formula & space group & case & method & remark & CBM depth below vacuum [eV] \\
\hline
WSSe & R3m, no. 160 & two-dimensional structure, 1 layer & rVV10 & doubtful & 3.4 \\